Simulation summary

DFT (r2SCAN) predicts that Zr6ZnSn2 (P-62m) has a theoretical band gap of 0.00 eV.

r²SCAN+rVV10 gives Na₂PaSnTe₄ (No. 10) an electrons per atom (filled shells, Te 5s) of 1.7, a band centre from the valence band top (filled shells, Te 5s) of -11.50 eV, an electrons per atom (filled shells, Te 5p) of 4.6 and a band centre from the valence band top (filled shells, Te 5p) of -2.99 eV.

DFT (r2SCAN) predicts that PtSn4 (Ccce) has a resistivity times mean free path along worst axis of 27.0 ×10⁻¹⁶ Ω m².

DFT (r2SCAN) predicts that La₃Mg (No. 139) has a reflectance (450 nm) of 66 %, a reflectance (550 nm) of 73 %, a reflectance (633 nm) of 72 % and a reflectance (650 nm) of 72 %.

hybrid DFT (HSE06) gives Cl₂Mn₂O₅Sr₃ (No. 139) a sizes of the largest moments within atomic spheres (Mn) of 3.43 μB.

r²SCAN+U gives Mn₃NbO₁₆P₄ (No. 1) a shear modulus of 35.3 GPa, a Young's modulus of 83.7 GPa, a Poisson ratio of 0.18, a density of 3.58 g/cm³, a hydrostatic bulk modulus of 43.8 GPa and a universal anisotropy index of 0.81.

DFT (r2SCAN) predicts that Al₃Ca₃Ge₂Mg (No. 189) has a field gradient Vzz (Ca) of 1.31 ×10²¹ V/m², a field gradient's asymmetry (Ca) of 0.04, a quadrupole coupling size (Ca) of 1.30 MHz, a highest NQR line (Ca) of 0.278 MHz, a field gradient Vzz (Mg) of -0.49 ×10²¹ V/m² and a field gradient's asymmetry (Mg) of 0.00.

DFT (r2SCAN) predicts that O₉P₂Th₂ (No. 64) has a bulk over shear modulus of 3.65, a longitudinal sound speed of 5.92 km/s, a transverse sound speed of 2.66 km/s, a mean sound speed of 3.00 km/s, a Debye temperature of 349 K and a minimum lattice thermal conductivity of 0.96 W/(m K).

DFT (r2SCAN) gives Ga₂InRuSc₄ (No. 166) an interband ε2 (3 eV) of 18 and an interband ε2 (5 eV) of 8.8.

DFT (r2SCAN) gives CoGa₃Ho₈ (No. 186) a mean Bader basin volume (Ho) of 20.0 Å³, a mean Bader basin volume (Co) of 29.2 Å³ and a mean Bader basin volume (Ga) of 34.0 Å³.

DFT (r2SCAN) gives Ga₃Ir₂Mg₃Rh (No. 189) an absorption of a small sphere in water (400 to 700 nm) of 18 μm²/μm³ and an absorption of a small sphere in water (700 to 1350 nm) of 4.5 μm²/μm³.

DFT (r2SCAN) predicts that Ba₂IrRh (No. 38) has a states at the Fermi level per eV per atom of its element (Ba 5d) of 0.28, a states at the Fermi level per eV per atom of its element (Rh 4d) of 0.49 and a states at the Fermi level per eV per atom of its element (Ir 5d) of 0.51.

r²SCAN+U gives FeO₆OsTl (No. 149) a wavelength (dip in reflectance) of 480 nm and a reflectance (dip in reflectance) of 24 %.

DFT (r2SCAN) predicts that TiIrSn (Cm) has an elastic constant (C44) of 66.3 GPa, an elastic constant (C55) of 63.8 GPa, an elastic constant (C66) of 62.8 GPa, an elastic constant (C15) of 30.2 GPa, an elastic constant (C25) of 8.0 GPa and an elastic constant (C35) of 14.2 GPa.

DFT (r2SCAN) gives In₂MoTi₃ (No. 65) a bulk modulus of 128 GPa.

DFT (r2SCAN) gives Am₆CrS₁₄Si₂ (No. 143) an electrons per atom (filled shells, S 3p) of 4.5 and a band centre from the Fermi level (filled shells, S 3p) of -2.99 eV.